## monoclinic Zn2PbRbCsS4 (Cm)
LDA results
remark: doubtful: it includes the strain energy of another functional's geometry
energy of mixing from Cs2PbZn2S4 and Rb2PbZn2S4 in the C2/m structure: 2.564 meV/atom